DFT results

Q: What does revTPSS give for Os7Sc4Ge6 in #229?
A: The density of states N(E) averaged over approximately E_F ± 0.4 eV is 0.724 states/eV per atom.

Task: estimate the r²SCAN result for MoZrHfN3 in #186.
Answer: density of states N(E) averaged over approximately E_F ± 0.4 eV 0.459 states/eV per atom

Q: What does r²SCAN give for In substituting for Ga in Ga2MnBaGe in #10 (1 in 12)?
A: The density of states N(E) averaged over approximately E_F ± 0.4 eV is 0.375 states/eV per atom.

Task: estimate the WC result for Hf substituting for Zr in Al4NbZr in #216 (1 in 4).
Answer: density of states N(E) averaged over approximately E_F ± 0.4 eV 0.435 states/eV per atom